Computed values

In2Al3PAs4 (I-4m2), at 8 GPa
functional: r²SCAN+D3(BJ)
static dielectric constant ε_0: 11

rhombohedral RbNaBr2 (No. 166)
functional: PBEsol
static dielectric constant ε_0: 6

tetragonal KCuCl2 (No. 122), (001) biaxial strain, ε = +0.75%
functional: r²SCAN
static dielectric constant ε_0: 9

tetragonal K2MgSnS4 (No. 121), fixed K2MgGeS4 cell
functional: r²SCAN+D3(BJ)-ATM
static dielectric constant ε_0: 7

rhombohedral TlNbO3 (No. 160)
functional: PBEsol
static dielectric constant ε_0: 36

RbKAuSb (P21/m), on the lattice of RbKAuAs
functional: r²SCAN
remark: doubtful
static dielectric constant ε_0: 10

tetragonal Cs2CaCl4 (No. 139)
functional: r²SCAN+D4
static dielectric constant ε_0: 7

triclinic AlPO3Se (No. 1)
functional: PBEsol
static dielectric constant ε_0: 5

monoclinic CsH2N (No. 11)
functional: AM05
static dielectric constant ε_0: 13

trigonal LaTiTaO6 (No. 163)
functional: r²SCAN+D3(BJ)-ATM
static dielectric constant ε_0: 31
lab value: LaTiTaO6 (aeschynite, Pnma): static permittivity = 24.4 (ceramic, at microwave frequency)

cubic CsKBr2 (No. 225), fixed RbKBr2 cell
functional: r²SCAN
static dielectric constant ε_0: 7

monoclinic RbMgAuSe2 (No. 13)
functional: PBEsol
remark: doubtful: it relaxed to a cell whose proportions differ from the given one's by over 8%
static dielectric constant ε_0: 12

rhombohedral FrBiCl6 (No. 148)
functional: PBEsol
remark: doubtful
static dielectric constant ε_0: 7

triclinic GeB2ZrS3O3 (No. 1)
functional: r²SCAN
static dielectric constant ε_0: 10

Al2Se5 (I4/m)
functional: r²SCAN+D4
static dielectric constant ε_0: 22

MgO (Fm-3m), +1.5% shear strain between [001] and [110]
functional: PBEsol
static dielectric constant ε_0: 10
lab value: unstrained MgO (Fm-3m): static permittivity = 9.6 (298 K)